Compound  Symmetry  Functional  Average volume per atom [Å3/atom]
La3Y2Co2  C2/m  r2SCAN meta-GGA  28